According to DFT-LDA, CIN (space group R3m) (under an applied pressure of 4 GPa) has an electron effective mass of 0.50 m_e.
At the PET-OMat-S (machine-learned potential) level, CdCu2GeSe2Te2 (space group Fmm2) (uniaxial [100] strain of -0.8%) shows an energy relative to the unstrained cell of 0.310 meV/atom and a uniaxial stress, positive in tension of -0.453 GPa.
According to HSE06+D3, C6H11NSe5 (space group P1) (under an applied pressure of 2 GPa) has a calculated band gap of 2.26 eV.
According to PET-OMat-S (machine-learned potential), MnS6Y2Zr (space group R3) ((10-10) biaxial strain, ε = -1.6%) has an energy relative to the unstrained cell of 3.014 meV/atom and a mean in-plane stress, positive in tension of -1.314 GPa.
At the PET-OMat-S (machine-learned potential) level, AlRh2W (space group P4/mmm) ((100) biaxial strain, ε = +2%) shows an energy relative to the unstrained cell of 16.49 meV/atom and a mean in-plane stress, positive in tension of 8.964 GPa.
At the MACE-MPA-0 (machine-learned potential) level, Ca3MgS4 (space group Cmmm) shows a volume of 22.0 Å³/atom.
According to GGA-PBEsol, Au2GdMg (space group Fm-3m) (lattice parameters set to GdAu2Li values) has a density of states within about 0.2 eV of the Fermi level of 0.615 states/eV per atom, a mean Fermi velocity of 6.488 10⁵ m/s, a spin polarisation near the Fermi level of -3.11 %, a shear modulus (Hill average) of 19.25 GPa, a Young's modulus (Hill average) of 54.43 GPa and an elastic constant C11 of 133.3 GPa.
According to r2SCAN meta-GGA, BiCs2S4Y (space group P2/m) has a bulk modulus of 43 GPa.
At the HSE06 hybrid DFT level, cubic perovskite F3NiTl (remark: not the ground state) shows a calculated band gap of 4.30 eV.
At the MACE-MPA-0 (machine-learned potential) level, Br6K2Ta (space group Fm-3m) (+2.4% strain along the [110] axis, no transverse cell relaxation) shows an energy relative to the unstrained cell of 0.790 meV/atom and a uniaxial stress, positive in tension of 0.292 GPa.
At the GGA-PBEsol level, Cu3AsSe4 (space group P-43m) (-1% uniaxial strain along [001]) shows a density of states within about 0.2 eV of the Fermi level of 0.414 states/eV per atom, an energy relative to the unstrained cell of 0.262 meV/atom and a uniaxial stress, positive in tension of -0.380 GPa.
At the SCAN+rVV10 level, MgMn2SSe2 (space group Imm2) (remark: not the ground state) shows a largest spin moment on one atom of 4.472 μB.
At the PET-OMat-S (machine-learned potential) level, Si2Ti2V (space group P4/mbm) shows a volume of 14.6 Å³/atom.
According to DFT-LDA, Na2SSe (space group P63mc) ((10-10) biaxial strain, ε = -0.8%) has a volume of 21.6 Å³/atom.
According to r2SCAN meta-GGA, NiPtSi4Zr2 (space group Pm) has a calculated band gap of 0.00 eV.
At the HSE06 hybrid DFT level, NaScTe2 (space group R-3m) (on the lattice of NaLuTe2) shows a calculated smallest direct gap of 2.257 eV.